Computed values

When the reaction Si-O + HBr → Si-Br + H-O of one molecule with one Si-O bond in SiO2 (amorphous, ordinary density, from bond switching) (for one representative 1.61 Å Si–O bond, attacked Si coordinated by 4 O, leaving O by 2 Si, Si–O–Si angle 146°) is calculated with PBE0-D3(BJ) on r2SCAN+rVV10 geometries (remark: the glass is a bond-switching model), the calculated Eg(Γ) before the molecule arrives is 8.31 eV and the calculated supercell band gap at Γ with the unreacted molecule nearby is 6.82 eV.
When the reaction Si-O + HCl → Si-Cl + H-O of one molecule with one Si-O bond in amorphous HfSiO4 (at one 1.65 Å bond picked as typical, with the attacked Si bonded to 4 O, and the leaving O to 1 Si and 2 Hf at angles of 95° and 127° to the bond) is calculated with PBE0-D3(BJ) on r2SCAN+rVV10 geometries (remark: a learned potential made the glass; the molecule splits at another bond first), the calculated zone-center band gap of the reacted supercell is 6.66 eV.
When the reaction Si-O + H2 → Si-H + H-O of one molecule with one Si-O bond in non-crystalline Al2SiO5 (scission of one typical 1.62 Å bond, first shell of attacked Si: 5 O, of departing O: 1 Si + 2 Al, O-centered angles involving this bond 93° and 132°) is calculated with PBE0-D3(BJ) on r2SCAN+rVV10 geometries (remark: a learned potential made the glass; the attacked bond doesn't fully break), the calculated zone-center band gap of the transition-state supercell is 6.19 eV and the calculated zone-center band gap of the reacted supercell is 5.96 eV.
We ran r2SCAN+rVV10 on the reaction Al-O + HBr → Al-Br + H-O of one molecule with one Al-O bond in non-crystalline Al3O3N (one representative 1.84 Å bond, attacked Al coordinated by 4 O and 1 N, leaving O by 3 Al at 95° and 122° to that bond) (remark: a learned potential made the glass) and found that its calculated Eg(Γ) before the molecule arrives is 3.76 eV and its calculated supercell band gap at Γ with the unreacted molecule nearby is 3.69 eV.